## InSe<sub>3</sub> [P1, No. 1]
r2SCAN with spin–orbit coupling results
remark: The undoped crystal's own electrons and holes change the coefficient by 10 μV/K or more up to 10¹⁹ per cm³ at 900 K, and the second set's often at heavier doping and lower temperature too. Those values, of which some even have their sign reversed, hang on the gap, and on giving electrons and holes the same relaxation time. r2SCAN usually makes a gap too narrow. HSE06 gives these bands a gap of 1.37 eV
intrinsic thermopower at 600 K with a scattering rate proportional to the density of states: -720 μV/K
intrinsic thermopower at 900 K with a scattering rate proportional to the density of states: -482 μV/K

## calcite-type BO<sub>3</sub>V, calculated at 300 K
r2SCAN+U results
phononic part of the thermal conductivity for heat flow along the crystallographic a axis: 33 W/(m K)
κ<sub>ph</sub> ∥ b: 33 W/(m K)
c-axis phonon thermal conductivity k<sub>ph</sub>: 31 W/(m K)

## Te<sub>2</sub>W [R3m, No. 160], calculated at 600 K
r2SCAN+rVV10 results
heat-carrier mean free path (median): 55 nm
median speed of heat-carrying phonons: 2.1 km s⁻¹
median relaxation time of heat-carrying phonons: 22 ps

## B2 ScRu [Pm-3m]
DFT (r2SCAN) results
average on-site IFC (Sc): 126 N/m
average on-site IFC (Ru): 121 N/m

## rutile F<sub>2</sub>Ni
PBEsol+U results
wavenumber of the most intense infrared band: 432 1/cm
integrated molar absorption coefficient of the strongest IR band: 320 km/mol
total intensity of the IR-active modes: 640 km/mol
highest polar LO phonon frequency: 539 1/cm

## stannite-type Cu<sub>2</sub>S<sub>4</sub>SiZn
DFT (r2SCAN) results
mean polar LO phonon energy: 39 meV

## N<sub>2</sub>TiZn [Pna2<sub>1</sub>, No. 33], conduction electrons
HSE06 with spin–orbit coupling results
max. power factor/τ (T = 300 K): 7.0 ×10¹⁰ W/(m K² s)
max. power factor/τ (T = 600 K): 18 ×10¹⁰ W/(m K² s)
max. power factor/τ (T = 900 K): 33 ×10¹⁰ W/(m K² s)

## BaCdO<sub>7</sub>P<sub>2</sub> [P-1, No. 2], calculated at 300 K
DFT (r2SCAN) results
frequency at 50% cumulative lattice thermal conductivity for 100 nm grains: 56 1/cm
frequency at 90% cumulative lattice thermal conductivity for 100 nm grains: 450 1/cm

## InIrLi<sub>2</sub> [F-43m, No. 216], holes
HSE06 with spin–orbit coupling results
Seebeck coefficient (1e+18 cm⁻³ doping, 900 K): -12 μV/K
Seebeck coefficient (1e+19 cm⁻³ doping, 900 K): -12 μV/K
Seebeck coefficient (1e+20 cm⁻³ doping, 900 K): -12 μV/K
Seebeck coefficient (1e+21 cm⁻³ doping, 900 K): -13 μV/K

## ReGaSi [P4/nmm], electrons
HSE06 with spin–orbit coupling results
Seebeck coefficient (1e+18 cm⁻³ doping, 300 K): -534 μV/K
Seebeck coefficient (1e+19 cm⁻³ doping, 300 K): -338 μV/K
Seebeck coefficient (1e+20 cm⁻³ doping, 300 K): -158 μV/K
Seebeck coefficient (1e+21 cm⁻³ doping, 300 K): -53 μV/K

## LiNbO<sub>2</sub> [R3m, No. 160]
DFT (r2SCAN) results
average static dielectric constant: 14.3
average polar phonon energy: 62 meV
mean energy of the phonon modes ⟨E<sub>ph</sub>⟩: 49 meV

## O<sub>2</sub>Zr [Pca2<sub>1</sub>, No. 29], calculated at 600 K
DFT (r2SCAN) results
heat-carrier mean free path (median): 11 nm
median speed of heat-carrying phonons: 3.6 km s⁻¹
median relaxation time of heat-carrying phonons: 2.8 ps